With DFT (r2SCAN), we obtain for Mg3HgZnSe5 (space group R3m) (on the lattice of Mg3HgZnS5) a calculated energy gap of 1.48 eV. With vdW-DF2, we obtain for MnFe3Al2 (space group Cmmm) (at 6 GPa) a calculated energy gap of 0.00 eV. With mBEEF, we obtain for MgAuB4 (space group P6/mmm) a calculated energy gap of 0.00 eV. Calculations on Rb2BaCd2Se4 (space group C2/m) with hybrid DFT (HSE06) yield a calculated energy gap of 2.21 eV. With DFT (r2SCAN), we obtain for Co2PdSiO4 (space group Fmm2) (-1.5% biaxial strain in the (001) plane) a calculated energy gap of 0.64 eV. Calculations on SrCu2NiF8 (space group P2/m) with hybrid DFT (HSE06) (remark: not the ground state; doubtful) yield a calculated energy gap of 3.57 eV. Calculations on GaAlN2 (space group C2/m) with DFT (r2SCAN) yield a calculated energy gap of 2.55 eV. Calculations on Sc5P4Se (space group Immm) with MS0 yield a calculated energy gap of 0.00 eV. With HISS+SOC, we obtain for Sc2PSb (space group P63/mmc) a calculated energy gap of 0.00 eV. With PBEsol+DMFT, we obtain for Hf2VC2N (space group Imm2) (on the lattice of Hf2NbC2N) a calculated energy gap of 0.00 eV. With DFT (LDA), we obtain for Ta3VRh2 (space group Fmm2) a calculated energy gap of 0.00 eV. With HSE06+D3, we obtain for C5H6N2S5 (space group P-1) a calculated energy gap of 1.89 eV. With MS0, we obtain for La2Zr2O7 pyrochlore (at 6 GPa) a calculated energy gap of 4.53 eV. With mBJ, we obtain for Li2HgSiS3Se (space group Cm) (Cm order with 67% unlike pairs) a calculated energy gap of 2.54 eV. With revPBE0, we obtain for TeAsI (space group Pm) (Pm order with 67% unlike pairs) a calculated energy gap of 1.78 eV. With M08-SO, we obtain for MgTiO3 (space group R-3c) a calculated energy gap of 7.17 eV. Experimentally, MgTiO3 (R-3) has a band gap of 3.7 eV (298 K).